Calculated properties

amorphous SiO2 with 4.1 OH per nm², reaction C4H12NSi* + H2 → C4H13NSi + H* at a full inhibitor layer of bis(dimethylamino)dimethylsilane (bound by SiMe2(NMe2)2 + H* → SiC4H12N* + C2H7N; 2.1 per nm²), 1.45 nm² cell / r2SCAN+rVV10 (remark: one patch of a glass that a learned potential made; the slab has a lower form) / transition-state Bader charge of the reacting O atom -1.55 e / transition-state Bader charge of the reacting Si atom 2.97 e
Si0.5Ge0.5(100), with OH on each dimer's Si and H on its Ge, on alternate sides of the row, etch step (*Ge)(*GeH)(*Si)Si(OH) + HBr(g) → (*Ge)(*GeH)(*Si)SiBr + H2O(g) (HBr replacing OH), at the Si that starts bonded to O at 1.66, Si at 2.36, Ge at 2.40 and Ge at 2.47 Å, whose 1.66 Å bond breaks, 1.22 nm² cell / rev-vdW-DF2//r2SCAN+rVV10 (remark: r2SCAN+rVV10 missed its lab check on barriers; one random arrangement of the alloy) / barrier height ΔE‡ above the adsorbed pre-reaction complex 0.57 eV / ΔE‡ measured from the separated reactants 0.10 eV / reverse barrier height measured from the adsorbed product state 0.82 eV
two H trapped at one O vacancy in amorphous InGaZnO4, average over sites / HISS (remark: a learned potential made the glass; not checked against measurements; a larger cell would probably lower r2SCAN's barrier at some sites) / minimum activation barrier for one-step recombination of two metal-bound H into H2 at charge 0 1.49 eV
amorphous In-Zn-O with In:Zn = 1:1, O atom (bonded to 4 In; 3.49 Å from the defect) at interstitial H (charge +1; as a hydroxyl; nearest metals Zn at 2.3 Å, Zn at 2.5 Å, In at 2.7 Å, Zn at 2.7 Å and In at 2.9 Å) / r²SCAN (remark: not checked against measurements; a learned potential made the glass; includes a lasting rearrangement of the glass; without the cell's charged background, about 0.2 eV higher per unit of positive charge; with the core hole its sign may differ) / initial-state O 1s binding energy relative to the average for oxygen in the defect-free film 0.17 eV / ΔEB(O 1s, initial state) with respect to the same site in the defect-free cell 0.02 eV
monoclinic HfO2 (P21/c), Fe migration by the interstitial mechanism, path: the lowest for long-range travel, charge +3 / r²SCAN (remark: a change of spin could lower the barrier; a rival form or path lies close; the supercell may bias an open shell's anisotropy; a doubtful electronic state; not checked against measurements) / migration barrier at a hydrostatic volumetric strain of -1.5% 3.568 eV / migration barrier at a hydrostatic volumetric strain of +1.5% 3.284 eV / migration barrier Em (ε_biaxial = -2%, (001) plane) 3.328 eV / migration energy at -1% strain under uniaxial stress along [100] 3.394 eV / migration energy at +1% strain under uniaxial stress along [100] 3.456 eV
bare Ru(0001), reaction Hf(OiPr)4 → C12H27HfO4* + H* (by C-H scission; Hf(OiPr)4 = tetraisopropoxohafnium) at a full inhibitor layer of (dimethylamino)trimethylsilane (bound by SiMe3(NMe2) → SiC5H14N* + ½ H2; 1.9 per nm²), 1.57 nm² cell, gas at 10 Pa / transition-state theory on rev-vdW-DF2//r2SCAN+rVV10 (remark: not checked against measurements; an unconfirmed saddle; the inhibitors move aside, over an unknown barrier; with estimated vibrations) / Arrhenius activation energy Ea with the adsorbed state as initial state, T = 250 °C 0.18 eV / base-10 logarithm of the unimolecular rate constant from the adsorbed state in s⁻¹ at 250 °C 9.7 / log10(k_−1/s⁻¹) for the reverse step at 250 °C 8.2 / base-10 logarithm of the reactive sticking coefficient, 250 °C -9.4
diamond cubic elemental silicon (Fd-3m), tin–vacancy pair (VSi–SnSi), μ_tot(q = 0) = 2 μB, μ_tot(q = -1) = 1 μB / HSE06 (remark: it has rearranged away from the named sites; the spin is unsure) / (0/-) thermodynamic transition level above the valence band edge 0.69 eV / (0/-) thermodynamic transition level below the conduction band edge 0.45 eV
Si–N bond cleavage by aqueous OH⁻ in the silicon nitride cluster model Si(NHSiH3)(OH)2-NHSiH3, associative pathway, 3 additional explicit waters, etchant concentration 1 mol/L / ωB97M-V/SMD//B3LYP-D4 (remark: this method missed its lab check; ωB97M-V's Si-N barriers are far below those from measured etch rates) / Δ‡G at 25 °C (greatest increase from the reactants or any preceding local minimum) 63.8 kJ/mol / log10 of the Eyring rate constant per bond (s⁻¹) at 25 °C and 1 M etchant 1.6 / base-10 logarithm of the second-order rate constant per bond in L/(mol·s) from the Eyring equation at 25 °C and infinite dilution 3.9
breaking of the Ge-H bond by aqueous OH⁻ in germanium modeled as the cluster GeH(GeH3)2-H, associative pathway, 2 additional explicit waters, etchant concentration 1 mol/L / LC-ωPBE-D3(BJ)/SMD//B3LYP-D4 (remark: this method missed its lab check) / ΔG(separated reactants → reactant complex) at 25 °C 28.9 kJ/mol / ΔG‡(TS1) vs. separated reactants (Ge–O formation, 25 °C) 97.3 kJ/mol / relative free energy ΔG of the adduct IM1 at 25 °C (separated reactants taken as zero) 95.0 kJ/mol / relative Gibbs energy ΔG of INT2 (bond cleaved, incoming group bound to the central atom, 25 °C, separated reactants as zero) 115.9 kJ/mol / Gibbs free energy of TS3 (H transfer) relative to the separated reactants at 25 °C 116.2 kJ/mol / Gibbs free energy change from the separated reactants to the product complex at 25 °C 23.3 kJ/mol
gas-phase reaction AsH2(NiPr2) → AsH3 + iPrN=CMe2 / r2SCAN-D4//PBE0-D3(BJ) (remark: not checked against measurements) / ΔH_rxn at 298 K 20.7 kJ/mol
the reaction MoO(acac)2(OH)* + H* → MoO(acac)2* + H2O* on Mo(321), acac: acetylacetonate / harmonic transition-state theory on rev-vdW-DF2 (remark: this method missed its lab check on barriers; a lower path, on which other bonds change too, may exist; only an estimate, as no saddle converged) / log10 of the forward reaction rate per site in s⁻¹ at unit coverages and 200 °C -16.6 / log10 of the forward reaction rate per site in s⁻¹ at unit coverages and 300 °C -11.2 / log10 of the forward reaction rate per site in s⁻¹ at unit coverages and 400 °C -7.4 / lg(k_rev/s⁻¹) at 300 °C, site-normalised, unit coverages -3.0